Calculated properties

Crystal & Symmetry & System & Method & Result \\
\hline
AgHg2GaS2Se2 & Cm & - & HSEsol & computed minimum direct energy gap 0.572 eV \\
Hg₃Zn₃SSe₅ & P3m1 & +3.6% biaxial strain parallel to (0001), zero out-of-plane strain & HSE12s & computed minimum direct energy gap 0.646 eV \\
InAl5As4P2 & P3m1 & at 6 GPa & DD-r2SCANH & computed minimum direct energy gap 2.861 eV; median energy of optical transitions 5.660 eV \\
BaSrHgSn & F4̄3m & - & sX-LDA & computed minimum direct energy gap 0.569 eV \\